Computed values

* MnNi₃ (P6₃/mmc, hexagonal), (0001) slab, 6.1 Å film: r2SCAN mean nearest-neighbour (NN) spacing 2.470 Å, film thickness t from the outermost nuclear positions 4.125 Å, minimum interatomic distance 2.456 Å
* InGa₂N₂As (P3m1, trigonal), (112̄0) slab, 7.1 Å film: r2SCAN mean nearest-neighbour (NN) spacing 2.010 Å, film thickness t from the outermost nuclear positions 6.745 Å, minimum interatomic distance 1.848 Å
* Co2NiCu (I-4m2), (100) surface, 5.3 Å film: PBEsol mean nearest-neighbour (NN) spacing 2.414 Å, film thickness t from the outermost nuclear positions 3.544 Å, minimum interatomic distance 2.392 Å
* Ag₃Sn₄ (C2/m, monoclinic), (001) slab, 11.1 Å film: r2SCAN mean nearest-neighbour (NN) spacing 2.827 Å, film thickness t from the outermost nuclear positions 8.962 Å, minimum interatomic distance 2.798 Å
* NpO2F2 (R-3m), sheet, 2 layers: rev-vdW-DF2 mean nearest-neighbour (NN) spacing 2.033 Å, vertical distance between the top and bottom atoms 8.777 Å, average interlayer distance d 5.222 Å
* ordered Ga₀.₄Al₀.₆N (C2/m, monoclinic), (010) slab, 8.2 Å film: HSE06 mean nearest-neighbour (NN) spacing 2.018 Å, film thickness t from the outermost nuclear positions 6.239 Å, minimum interatomic distance 1.987 Å
* Cd3ZnS4 (R3m), (11-20) surface, 4.0 Å film: HSE06 mean nearest-neighbour (NN) spacing 2.385 Å, film thickness t from the outermost nuclear positions 2.473 Å, minimum interatomic distance 2.256 Å
* V₂Mo₃ (R3̄m, rhombohedral), (101̄1) slab, 7.2 Å film: r2SCAN mean nearest-neighbour (NN) spacing 2.529 Å, film thickness t from the outermost nuclear positions 6.098 Å, minimum interatomic distance 2.492 Å